Calculated properties

rev-vdW-DF2//r2SCAN+rVV10 predicts that the reaction HF(g) → HF(surface, split or whole) on hydroxylated (010) face of beta-Ga2O3, bearing 5.8 terminal and 5.8 bridging OH per square nanometer, onto which 1.5 HF per square nanometer have been adsorbed (1.37 nm² cell) (remark: not checked against measurements) has an average reaction energy from zero to this coverage of -1.26 eV and an incremental reaction energy, averaged from 0.7 per nm² up to this coverage of -1.23 eV.
r2SCAN+rVV10 predicts that NF3 adsorbed on bare CoSi2(111), ending in a Si-Co-Si trilayer (coverage 0.91 per nm², intact) (remark: not checked against measurements; at best metastable, as a reacted form is lower in r2SCAN+rVV10) has an adsorbate binding energy E_b (more negative = stronger binding) of -0.17 eV.
r2SCAN+rVV10 gives the band of the rock of SiH3 bonded to Si (2 modes per cell) at the reacting site after the step Si2H6(g) → Si2H5* + H* (at two bonded surface atoms (bare Si and bare Si)) on otherwise H-covered Si(110) (1.3 nm² cell) (remark: the product may have lower forms) a harmonic frequency ω of the band's lowest-frequency mode of 506 cm⁻¹, a harmonic wavenumber of the highest mode in the band of 519 cm⁻¹, an ω_harm for an E-field along the surface normal of 506 cm⁻¹ and a ν̃_harm for in-plane polarised light of 513 cm⁻¹.
transition-state theory on HSE06-D3(BJ)//r2SCAN+rVV10 predicts that tricarbonyl(trimethylenemethane)ruthenium adsorbed on a full inhibitor layer of (dimethylamino)trimethylsilane (bound by SiMe3(NMe2) + H* → SiC3H9* + C2H7N; 2.0 per nm²), less one molecule per cell, on β-Si3N4(0001) with mixed OH/NH termination (6.0 and 6.0 groups per nm², respectively) (1.50 nm² cell) (remark: not checked against measurements; the slab has a lower form; with estimated vibrations) has an Arrhenius E_a for molecular desorption at 250 °C of 0.62 eV, a log10 k_des (k_des in s⁻¹) for desorption of the intact molecule at 150 °C of 10.2, a log10 k_des (k_des in s⁻¹) for desorption of the intact molecule at 250 °C of 11.6 and a log10 k_des (k_des in s⁻¹) for desorption of the intact molecule at 350 °C of 12.5.
transition-state theory on rev-vdW-DF2//r2SCAN+rVV10 predicts that the reaction GeH4(g) + Cl* → H* + GeH3Cl(g) (exchange with a surface group; the two bonds swap partners) at a surface Sn atom next to Ge on Cl-covered Ge(001)-2×1 (2.56 nm² cell) (remark: not checked against measurements) has a log10 r (r in s⁻¹ per free site), from the gas phase at 1 Torr and 300 °C of -7.3, a log10 r (r in s⁻¹ per free site), from the gas phase at 1 Torr and 400 °C of -5.8 and a log10 r (r in s⁻¹ per free site), from the gas phase at 1 Torr and 500 °C of -4.7.
rev-vdW-DF2//r2SCAN+rVV10 predicts that the reaction Cl(g) → Cl(surface) on bare InP(110) following chlorine adsorption, 4.1 × 10¹⁴ cm⁻² Cl added (1.47 nm² cell) (remark: r2SCAN+rVV10 missed its lab check on metals; a rebuilt layer, which a real surface needn't reach) has an average reaction energy from zero to this coverage of -3.26 eV.
ωB97M-V//ωB97X-D3(BJ) gives the reactant complex of the gas-phase abstraction Rh(Me-amd)(CO)2 + OH → Rh(CH3NC(CH2)NCH3)(CO)2 + H2O (doublet; Me-amd: N,N'-dimethylacetamidinate) (remark: not checked against measurements) a ΔH_298 with respect to the isolated reactants of -112.4 kJ/mol.
r2SCAN-D4//PBE0-D3(BJ) predicts that the gas-phase reaction Ru(acac)2(CO)2 + NH3 → Ru(NH2)(acac)(CO)2 + Hacac (acac: acetylacetonato) (remark: not checked against measurements) has an enthalpy change of the reaction at 298 K of 132.7 kJ/mol.